PBE run on NaO4Re (space group P-43m) finished: bulk modulus = 25 GPa
r²SCAN run on BeNiSi (space group F-43m) finished: bulk modulus = 155 GPa
r²SCAN run on IrTa8 (space group R-3) finished: bulk modulus = 223 GPa
PBE run on B2C7Cr2V7 (space group Cmmm) finished: bulk modulus = 300 GPa
r²SCAN run on Lu2Ni2Ga (space group Immm) finished: bulk modulus = 110 GPa
PBE run on TaIrSi (space group Pnma), no spin finished: bulk modulus = 259 GPa
r²SCAN run on TiZn (space group P4/mmm) finished: bulk modulus = 117 GPa
r²SCAN run on BBe3Cr2 (space group P6_3/mmc), no spin finished: bulk modulus = 232 GPa
r²SCAN run on BMgSc (space group Cmcm) finished: bulk modulus = 62 GPa
r²SCAN run on B7Co5Ni3 (space group Pmm2) finished: bulk modulus = 277 GPa
r²SCAN run on loellingite As2Fe finished: bulk modulus = 150 GPa
r²SCAN run on Ti2NiZnC2 (space group P4mm) finished: bulk modulus = 187 GPa
r²SCAN run on Cu2LaSn2 (space group P4/nmm) finished: bulk modulus = 83 GPa
r²SCAN run on BeNiSi2Yb (space group I-4m2) finished: bulk modulus = 118 GPa
r²SCAN run on BaFRuSb (space group P4/nmm) finished: bulk modulus = 65 GPa
r²SCAN run on Cu2Ge2Sc (space group I4/mmm) finished: bulk modulus = 115 GPa